Computed values

Task: estimate the r²SCAN+rVV10 result for monoclinic K2Sc2HfTe6 (space group No. 12).
Answer: calculated energy band gap 0.76 eV

Task: estimate the r2SCAN result for orthorhombic Ca2TaN3 (space group No. 36).
Answer: calculated energy band gap 1.57 eV

Q: What does HSE06 give for Ca3SF3 (space group R-3)?
A: The calculated energy band gap is 1.85 eV.

Q: What does HSE06 give for orthorhombic Li4TiF7 (space group No. 44)?
A: The calculated energy band gap is 3.34 eV.